DFT results

- tetragonal Zn3BeSe4 (space group I-42m), temperature: 300: r2SCAN κph ∥ c (300 K, BTE, r2SCAN) 14.66 W m-1 K-1, lattice thermal conductivity enhancement on isotopic purification at 300 K (r2SCAN) 6.7 %
- La3BiO7 (space group Cmcm): HSE06 ΔHf -2.75 eV atom⁻¹
- rhombohedral K2Cu3S2F (space group R-3m): r2SCAN+rVV10 volumetric mass density 3.41 g/cm³, decomposition energy (negative if stable) 128 meV atom⁻¹, cohesive energy 3.71 eV atom⁻¹
- Nb2Mn3Ni (space group P63/mmc): r2SCAN volumetric mass density 7.96 g/cm³, decomposition energy (negative if stable) 22 meV atom⁻¹, cohesive energy 4.63 eV atom⁻¹, D(EF) 0.95 per eV per atom
- orthorhombic TlTa3O8F2 (space group Cmmm): HSE06 ΔHf -2.50 eV atom⁻¹
- orthorhombic ZnGaGeN3 (010) surface (space group Pna21): r2SCAN specific surface energy 1.84 J/m^2
- orthorhombic Th2P3S (space group Pmma), wavelength: 633, thickness: 10: r2SCAN minimum plasma frequency over polarization directions 1.20 eV, second-largest principal plasma energy ħω_p as a fraction of the largest 0.61, power reflection coefficient at 633 nm 33 %, −ε1/ε2 at 633 nm 0.00, lightness index L* 67, a* (redness/greenness) 0.00
- hexagonal TiVB4 (space group P6/mmm): r2SCAN ρ(300 K) for 8 nm × 8 nm wire from r2SCAN 17.8 μΩ·cm
- CaMg2P2 (space group P-3m1): r2SCAN calculated smallest direct band-gap energy Eg,dir 2.80 eV
- orthorhombic Ti3Sn (221) surface: r2SCAN work function 4.03 eV
- cubic KWO3 (space group Pm-3m): r2SCAN+rVV10 ΔHf -2.39 eV atom⁻¹
- chalcopyrite MgSnAs2 (space group I-42d), donors: 5, acceptors: 5, bias: 0.3: Kwant, on bands from HSE06 with spin-orbit coupling J_tunnel at 0.3 V reverse bias 5.1 log₁₀ of A/cm², area-specific tunnel resistance at V = 0 -5 log₁₀ of Ω cm², peak tunnelling current density under forward bias 3.5 log₁₀ of A/cm²
- cubic Mg3Ag (111) surface (space group Pm-3m): PBEsol work function 3.98 eV
- hexagonal Mo3ReC4 (space group P-6m2): r2SCAN K0 385 GPa
- orthorhombic DyFeB4 (space group Cmmm): r2SCAN (remark: 4f moments left out) maximum atomic magnetic moment μ_max 1.63 Bohr magnetons, saturation magnetization 0.30 T, abs((N_↑ − N_↓)/(N_↑ + N_↓)) at EF 11 %, magnetic energy difference ΔE = E_other − EFM (lowest-energy other order) 7 meV per magnetic atom
- monoclinic Mo5Ge2As2 (space group C2/m): isotropic Eliashberg theory in r2SCAN isotropic Eliashberg Tc (r2SCAN) 0.0 K